First-principles data

PBE+D3(BJ) gives an isolated sheet of monoclinic indium monoselenide in No. 12 (3 layers) a cleaving energy of 0.52 J/m².
PBE+D3(BJ) predicts that an isolated sheet of rhombohedral BiSbSTe₂ in No. 160 (2 layers) has a cleaving energy of 0.53 J/m².
PET-OMat-S+D3(BJ) (machine-learned potential) predicts that an isolated sheet of 2H-WSSe in No. 186 (4 layers) has a cleaving energy of 0.59 J/m².
PBE+D3(BJ) predicts that an isolated sheet of monoclinic ZrTiAs₂Br₂ in No. 10 (1 layer) has a cleaving energy of 0.46 J/m².
DFT-LDA gives an isolated sheet of rhombohedral ScSbSTe₂ in No. 160 (2 layers) a cleaving energy of 0.71 J/m².
PBE+D3(BJ) predicts that an isolated sheet of orthorhombic Sb₂S₃ (antimony trisulfide) in No. 62 (2 layers) has a cleaving energy of 0.59 J/m².
PBE+D3(BJ) predicts that a sheet of NbWS2Se2 in Cm (1 layer) has a cleaving energy of 0.64 J/m².
PET-MAD-S 1.6+D3(BJ) (machine-learned potential) gives an isolated sheet of monoclinic W₃MoS₈ in No. 8 (2 layers) a cleaving energy of 0.54 J/m².